Calculated properties

When RuAl(110)/TaSi2(10−11) is calculated with r2SCAN+rVV10, the equilibrium interfacial distance d0 is 1.74 angstrom.
When La(001) on Sn-ended SrSnO3(010) (orthorhombic perovskite structure) is calculated with r2SCAN+rVV10 (remark: the interface didn't stay intact), the equilibrium interfacial distance d0 is -1.09 angstrom.
When Na(110)/KBr(001) is calculated with r2SCAN+rVV10, the equilibrium interfacial distance d0 is 3.42 angstrom.
When Pd(001)/SrO(110) is calculated with r2SCAN+rVV10, the equilibrium interfacial distance d0 is 2.28 angstrom.